Calculated properties

sX-LDA gives La2PtO2 [I4/mmm, no. 139] a theoretical band gap of 1.31 eV.
SOGGA11-X predicts that rock-salt MgSe has a theoretical band gap of 4.43 eV. In the lab, MgSe (zinc blende, F-43m) shows a band gap of 4.05 eV (300 K).
DFT-HSE06 gives TiMoN2 [P-6] a theoretical band gap of 0.00 eV.
PBEsol+DMFT gives Nb3W5 [Im-3m, no. 229] a theoretical band gap of 0.00 eV.
DFT-HSE06 gives KNaBa2Br6 [R3, no. 146] (biaxial ε_∥ = +0.75%, (0001) plane) a theoretical band gap of 5.64 eV.
r2SCANh+SOC predicts that HgSiF6 [R-3, no. 148] (using the HgGeF6 cell parameters) has a theoretical band gap of 4.76 eV.
B3LYP+SOC gives Sr2ZnO2Br2 [C2/m, no. 12] (biaxial ε_∥ = +1%, (100) plane) a theoretical band gap of 5.42 eV.
DD-RSH-CAM predicts that KRbCu2ZrTe4 [P2] has a theoretical band gap of 2.34 eV.
HSEsol+SOC gives LaIrSb [P63/mmc, no. 194] (using the LaNiSb cell parameters) a theoretical band gap of 0.00 eV.
DFT-HSE06 predicts that LiTiZnGa [Pmmm, no. 47] (using the MgTiZnGa cell parameters) has a theoretical band gap of 0.00 eV.
OFR2 predicts that Sr3Ag2Mg2P4 [P-3m1, no. 164] has a theoretical band gap of 0.37 eV.
HISS+SOC gives ordered Hg0.5Cd0.5Se [R3m, no. 160] a theoretical band gap of 0.69 eV.